{"compound": "tungsten(IV) telluride (WTe2)", "system": "nanosheet", "method": "HSE06@PBE", "E_vac − E_CBM [eV]": 3.29}